r2SCAN predicts that interstitial H near the interface of amorphous SiO2 on amorphous InGaZnO4 (1.9 Å into the amorphous InGaZnO4 from interface 2, bonded to 1 O at charge +1, bonded to 1 Zn at charge -1) (remark: one site in one model; one charge is only metastable; the glass itself may hold the carrier; the same calculation in HSE06 missed its lab check) has an E(+1/-1) − E_V, with E_V of amorphous InGaZnO4 of 2.39 eV.